Calculated properties

CaNb2O6 (calcium metaniobate) [R3, rhombohedral]; r2SCAN meta-GGA (remark: doubtful); hole mass (harmonic mean over directions): 3.639 m_e